{"formula": "HfRh", "sg": "Pm-3m", "xc": "HSE06", "Rh spin moment [μB]": 0.00}
{"formula": "Heusler SnMnRh2", "xc": "r²SCAN+D4", "Rh spin moment [μB]": 0.52, "Mn spin moment [μB]": 4.00}